Calculated properties

## monoclinic ZrO2 in P21/c, Y on Zr's site next to interstitial H, charge -1, spin 1/2, about C1 symmetry, nucleus: Zr with 7 O at 2.08 to 2.26 Å, 3.24 Å from the atom with the most spin
DD-PBE0 on HSE06 geometries results
remark: not checked against measurements; this charge is never the stable one
CQ(⁹¹Zr): -14.0 MHz